Formula & Symmetry & System & Functional & Calculated smallest direct gap [eV] \\
\hline
Sn$_{2}$PtS$_{3}$Se$_{3}$ & Cm & - & HSE & 1.874 \\
In4AlP3As2 & R3m & - & DD-r2SCANH & 1.304 \\
BaCu$_{2}$O$_{2}$ & I4$_{1}$/amd & +2.25% shear strain between [001] and [100] & DSH+SOC & 3.393 \\
Sn$_{2}$TaNbO$_{7}$ & Cm & +1% uniaxial strain along [001] & DD-RSH-CAM & 3.257 \\